Calculated properties

At the RPBE level, the asymmetric 52.2° grain boundary (3 -4 0)/(2 -11 10) (Σ75) in CsCl-type RhAl (remark: not checked against measurements) shows a grain boundary energy of 1.45 J/m². At the r²SCAN level, the (10-19)[1-210] symmetric tilt GB in hcp Ru (remark: this method missed its lab check) shows a grain boundary energy of 1.806 J/m² and an excess volume per area of 0.21 Å. At the GGA-PBEsol level, the asymmetric 52.2° grain boundary (3 -4 0)/(2 -11 10) (Σ75) in bcc Ta (remark: not checked against measurements; may depend on the cell's size) shows a grain boundary energy of 1.33 J/m². According to GGA-PBEsol, the Σ33 (225)[1-10] symmetric tilt grain boundary in diamond-cubic Si (remark: not checked against measurements) has a grain boundary energy of 0.648 J/m². At the GGA-PBEsol level, the asymmetric 44.4° grain boundary (1 -11 5)/(-1 -1 1) (Σ21) in fcc Ir (remark: not checked against measurements) shows a grain boundary energy of 1.91 J/m². At the r²SCAN level, the asymmetric 27.8° grain boundary (2 -8 7)/(-10 4 1) (Σ13) in fcc Rh (remark: not checked against measurements) shows a grain boundary energy of 1.39 J/m². According to GGA-PBEsol, the Σ19 (532)[-111] symmetric tilt grain boundary in bcc W (remark: the same calculation in r2SCAN missed its lab check) has a grain boundary energy of 2.200 J/m². At the RPBE level, the Σ55 (756)[11-2] symmetric tilt grain boundary in fcc Al (remark: the same calculation in r2SCAN missed its lab check) shows a grain boundary energy of 0.414 J/m². According to RPBE, the Σ75 (7-51)[11-2] symmetric tilt grain boundary in bcc Mo (remark: the same calculation in r2SCAN missed its lab check) has a grain boundary energy of 1.848 J/m². At the r²SCAN level, the asymmetric 51.7° grain boundary (6 -8 5)/(2 0 -1) (Σ25) in CsCl-type NiAl (remark: not checked against measurements; may depend on the cell's size) shows a grain boundary energy of 1.22 J/m². At the GGA-PBEsol level, the Σ3 (112)[1-10] symmetric tilt grain boundary in CsCl-type IrAl (remark: not checked against measurements) shows a grain boundary energy of 0.548 J/m². According to r²SCAN, the Σ3 (441)/(225)[1-10] asymmetric tilt grain boundary in fcc Au (remark: this method missed its lab check) has a grain boundary energy of 0.153 J/m² and an excess volume per area of 0.15 Å. At the r²SCAN level, the Σ29 (520)[001] symmetric tilt grain boundary in diamond-cubic Ge (remark: not checked against measurements; may depend on the cell's size) shows a grain boundary energy of 0.449 J/m² and an excess volume per area of 0.12 Å. At the r²SCAN level, the Σ11 (332)[1-10] symmetric tilt grain boundary in rock-salt MgO (remark: not checked against measurements) shows a grain boundary energy of 2.304 J/m² and an excess volume per area of 0.47 Å. According to r²SCAN, the Σ3 (110)/(114)[1-10] asymmetric tilt grain boundary in fluorite CoSi2 (remark: not checked against measurements; a lower structure may exist) has a grain boundary energy of 1.163 J/m² and an excess volume per area of 0.19 Å. At the r²SCAN level, the Σ25 (534)[11-2] symmetric tilt grain boundary in CsCl-type RuAl (remark: not checked against measurements) shows a grain boundary energy of 1.385 J/m² and an excess volume per area of 0.26 Å.